First-principles data

| Formula | Symmetry | Functional | Remark | Magnetic moment per atom [Bohr magnetons per atom] |
|---|---|---|---|---|
| gadolinium manganese oxide Gd2Mn2O7 | Ima2 | r2SCAN | - | 0.00 |
| RuSiAsP | Pmc21 | PBEsol | - | 0.00 |
| In2TeS2 | Cm | r²SCAN+rVV10 | - | 0.00 |
| cesium scandium sulfide Cs2Sc4S5 | P-3m1 | r²SCAN+rVV10 | the magnetic order is undecided | 0.05 |
| RbSiH2F3 | R3m | r²SCAN+rVV10 | - | 0.00 |
| L12 ZrIr3 | Pm-3m | r2SCAN | - | 0.00 |
| intermetallic La2Ru | Pnma | r2SCAN | - | 0.00 |
| AlSb | F-43m | r2SCAN | - | 0.00 |
| TlIn3(BO3)4 | R-3c | r²SCAN+rVV10 | - | 0.00 |
| GeWO4 | P213 | r2SCAN | - | 0.00 |
| iron boride Fe23B6 | Cmmm | r2SCAN | the magnetic order is undecided | 1.96 |
| tungsten germanide W5Ge3 | P4/nmm | r2SCAN | - | 0.00 |
| BiInHf2Ti4O16 | P2/c | r²SCAN+rVV10 | - | 0.00 |
| rhodium platinum arsenide RhPtAs | P-62m | r2SCAN | - | 0.00 |
| cesium yttrium magnesium telluride CsYMgTe3 | Cmcm | r²SCAN+rVV10 | - | 0.00 |
| yttrium rhodium silicide YRh2Si2 | I4/mmm | r2SCAN | - | 0.00 |